PW6B95-D3(BJ)//ωB97X-D3(BJ) gives the homogeneous gas-phase protolytic reaction between Mo(NH2)Cl4 and NH3 producing Mo(NH2)2Cl3 and HCl (remark: the same calculation in ωB97M-V missed its lab check on transition metals' reaction enthalpies) a reaction enthalpy ΔH_r (298 K) of 21.2 kJ mol⁻¹.
PW6B95-D3(BJ)//ωB97X-D3(BJ) predicts that the gas-phase ligand exchange NiCl2 + SiH3N(CH3)2 → Ni(N(CH3)2)Cl + SiH3Cl (remark: not checked against measurements) has a reaction enthalpy ΔH_r (298 K) of 12.7 kJ mol⁻¹.
PW6B95-D3(BJ)//ωB97X-D3(BJ) predicts that the gas-phase reaction Hf(N(CH3)2)4 + OH → Hf(CH3NCH2)(N(CH3)2)3 + H2O (remark: the same calculation in ωB97M-V missed its lab check on transition metals' reaction enthalpies) has a reaction enthalpy ΔH_r (298 K) of -121.5 kJ mol⁻¹.
RPBE//PBE0-D3(BJ) predicts that the gas-phase reaction IrCl3 → IrCl2 + Cl (remark: not checked against measurements; spin-orbit coupling is treated only roughly) has a heat of reaction, ΔH, at 298 K of 252.0 kJ mol⁻¹.
r2SCAN-D4//ωB97X-D3(BJ) gives SiH2I2 + SiHCl → SiH2ISiHClI (insertion, gas phase) a reaction enthalpy ΔH_r (298 K) of -212.7 kJ mol⁻¹.
PW6B95-D3(BJ)//ωB97X-D3(BJ) predicts that the gas-phase ligand exchange Sc(Me-amd)Cp2 + AlH3 → ScH(Me-amd)Cp + AlH2Cp (Me-amd: N,N'-dimethylacetamidinate) (remark: not checked against measurements) has a reaction enthalpy ΔH_r (298 K) of 109.6 kJ mol⁻¹.
PBE0-D3(BJ)//ωB97X-D3(BJ) gives the gas-phase ligand-exchange reaction Sb(N(CH3)2)3 + AlH3 → SbH(N(CH3)2)2 + AlH2(N(CH3)2) (remark: not checked against measurements) a reaction enthalpy ΔH_r (298 K) of -84.7 kJ mol⁻¹.
PBE0-D3(BJ)//ωB97X-D3(BJ) predicts that the homogeneous gas-phase protolytic reaction between Hf(OH)2Cl2 and H2O producing Hf(OH)3Cl and HCl (remark: the same calculation in ωB97M-V missed its lab check on transition metals' reaction enthalpies) has a reaction enthalpy ΔH_r (298 K) of 34.7 kJ mol⁻¹.
CCSD(T)//ωB97X-D3(BJ) predicts that the gas-phase oxygen transfer Ir(CH2CHCH2)(CO)2 + N2O → IrO(CH2CHCH2)(CO)2 + N2 (remark: the same calculation in ωB97M-V missed its lab check on transition metals' reaction enthalpies) has a reaction enthalpy ΔH_r (298 K) of -84.5 kJ mol⁻¹.
PBE0-D3(BJ)//ωB97X-D3(BJ) gives the gas-phase abstraction reaction of Ta(CH3O)5 with NH2 to give Ta(CH3O)4(HCHO) and NH3 (remark: the same calculation in ωB97M-V missed its lab check on transition metals' reaction enthalpies) a reaction enthalpy ΔH_r (298 K) of -59.5 kJ mol⁻¹.
ωB97M-V//ωB97X-D3(BJ) gives the gas-phase abstraction Co(acac)2 + O → Co(CH3C(O)CHC(CH2)O)(acac) + OH (acac: acetylacetonate) (remark: this method missed its lab check on transition metals' reaction enthalpies) a reaction enthalpy ΔH_r (298 K) of -35.7 kJ mol⁻¹, a reaction free energy ΔG at 100 °C and 1 bar of -45.8 kJ mol⁻¹, a reaction free energy ΔG at 200 °C and 1 bar of -49.0 kJ mol⁻¹, a reaction free energy ΔG at 300 °C and 1 bar of -52.3 kJ mol⁻¹ and a reaction free energy ΔG at 400 °C and 1 bar of -55.8 kJ mol⁻¹.
CCSD(T)//ωB97X-D3(BJ) gives the gas-phase ligand exchange SiHCl3 + SiF4 → SiCl3F + SiHF3 (remark: not checked against measurements) a reaction enthalpy ΔH_r (298 K) of 6.8 kJ mol⁻¹.